According to rSCAN, Cu3AsP2Cl2 (Fmm2) has a DOS near EF (about ±0.2 eV) of 0.411 states/eV per atom.